Relaxed structures from a DFT study of the reaction Si3H8* → SiH3SiH2SiH2* + H* on Ru/Si-terminated CsCl-type RuSi(110) precovered with 12.3 F per nm²

They can include metastable forms and reference structures, such as a clean host or a free molecule. Learned potentials proposed many of the starting structures, and made any amorphous part.

A slab (F12Ru32Si32), relaxed in rev-vdW-DF2 with the first 32 atoms held:
76
Lattice="10.1525 0 0 -3.3842 9.5719 0 0 0 25" pbc="T T F"
Ru 0.846 1.196 6
Si 3.384 1.196 6
Ru 5.922 1.196 6
Si 8.46 1.196 6
Si 0 3.59 6
Ru 2.538 3.59 6
Si 5.076 3.59 6
Ru 7.614 3.59 6
Ru -0.846 5.982 6
Si 1.692 5.982 6
Ru 4.23 5.982 6
Si 6.768 5.982 6
Si -1.692 8.375 6
Ru 0.846 8.375 6
Si 3.384 8.375 6
Ru 5.922 8.375 6
Si 0 0 8.072
Ru 2.538 0 8.072
Si 5.076 0 8.072
Ru 7.614 0 8.072
Ru -0.846 2.393 8.072
Si 1.692 2.393 8.072
Ru 4.23 2.393 8.072
Si 6.768 2.393 8.072
Si -1.692 4.786 8.072
Ru 0.846 4.786 8.072
Si 3.384 4.786 8.072
Ru 5.922 4.786 8.072
Ru -2.538 7.179 8.072
Si 0 7.179 8.072
Ru 2.538 7.179 8.072
Si 5.076 7.179 8.072
Ru 0.863 1.182 9.933
Ru 2.533 3.616 9.959
Ru -0.834 5.96 10.05
Ru 4.213 6.005 10.027
Ru 5.934 8.383 10.025
Ru 5.977 1.276 10.051
Si 5.036 3.622 10.12
Ru 0.854 8.451 10.099
Si 8.509 1.131 10.165
Si 3.38 1.244 10.187
Si 0.053 3.525 10.173
Ru 7.699 3.604 10.197
Si 3.383 8.325 10.156
Si -1.675 8.365 10.158
Si 1.663 5.975 10.25
Si 6.706 6.041 10.252
Ru 2.271 0.194 12.034
Ru 4.105 2.557 12.029
Ru -0.665 2.185 12.069
Si 6.938 2.238 12.12
Ru 0.988 4.571 12.111
Ru 5.875 4.778 12.083
Ru -2.528 7.25 12.122
Ru 4.142 9.457 12.052
Si -1.598 4.837 12.197
Ru 2.395 7.111 12.189
Si 3.52 4.881 12.734
Si 6.586 9.41 12.725
Si 1.781 2.412 12.837
Si 1.119 9.058 12.752
Si 5.793 6.677 13.5
F 5.649 0.35 13.608
F 6.513 2.736 13.641
F 4.394 7.661 13.608
F 8.459 4.398 13.777
F -0.697 6.861 13.92
Si 0.922 6.552 14.011
F -0.002 9.22 14.005
F 3.523 4.884 14.378
F 0.805 4.955 14.397
F 6.422 9.494 14.353
F 1.72 2.349 14.453
F 6.045 6.467 15.058
F 1.385 7.186 15.397
